{"formula": "H-terminated Ge(001)-(2×1) except at the reaction site", "case": "reaction NH3(g) → NH2* + H* (dissociative adsorption; NH2 goes to the Ge atom and H to the Sn atom) at the two atoms of one dimer (bare Ge and bare Sn), 2.56 nm² cell", "xc": "transition-state theory on HSE06-D3(BJ)//r2SCAN+rVV10", "remark": "r2SCAN+rVV10 missed its lab check on barriers", "log10 r (r in s⁻¹ per free site), from the gas phase at 1 Torr and 300 °C": -2.0, "log10 r (r in s⁻¹ per free site), from the gas phase at 1 Torr and 400 °C": -1.4, "log10 r (r in s⁻¹ per free site), from the gas phase at 1 Torr and 500 °C": -0.8, "lg(k/s⁻¹), adsorbed state → TS, at 300 °C": -1.1, "lg(k/s⁻¹), adsorbed state → TS, at 400 °C": 0.9, "lg(k/s⁻¹), adsorbed state → TS, at 500 °C": 2.3}